Computed values

r2SCAN+rVV10 predicts that a (210) slab of Sr4GaSb (Pnma) has a specific surface energy of 0.64 J/m^2.